DFT results

- O-vacancy defect with both H and F introduced, close to the am-SiO2/am-InGaZnO4 interface in model 2, at a depth of 1.7 Å in amorphous SiO2 from interface 1: HISS (remark: one site in one model; shallow levels aren't counted; the defect moves or rebonds away from this site) equilibrium charge state for EF = E_VBM of a-InGaZnO4 2 e, stable charge state at the CBM of amorphous InGaZnO4 0.00 e